## Hf2ZrTiWN5 (Imm2, orthorhombic)
PET-OMat-S (machine-learned potential) results
remark: doubtful: the cell and its end members may not have kept one structure
alloy formation enthalpy from the Imm2 parent compounds Hf2ZrTi2N5 and Hf2ZrW2N5: 4.416 meV per atom